Pt₂Cu₂AsPS₄ (Cm, No. 8) by PET-MAD-S 1.6 (machine-learned potential) => volume 17.1 Å³/atom